PBEsol on HSE06 geometries gives an oxygen interstitial in monoclinic ZrO<sub>2</sub> (P2<sub>1</sub>/c, #14) (charge -1, spin 1/2, about C1 symmetry, nucleus: Zr with 8 O at 2.06 to 2.37 Å, 2.36 Å from the atom with the most spin) (remark: this charge is never the stable one) a C<sub>Q</sub>(⁹¹Zr) of -32.0 MHz and an atomic spin population (Voronoi partitioning) of -0.003 electrons.
r²SCAN on HSE06 geometries gives a vacancy of Hf in HfZrO4 (Pc) (polar orthorhombic phase, Hf and Zr in alternate (001) planes, charge -1, spin 1/2, about C1 symmetry, nucleus: Zr with 7 O at 2.05 to 2.33 Å, 4.18 Å from the atom with the most spin) (remark: the state is in doubt) a C<sub>Q</sub>(⁹¹Zr) of -25.2 MHz and an atomic spin population (Voronoi partitioning) of 0.000 electrons.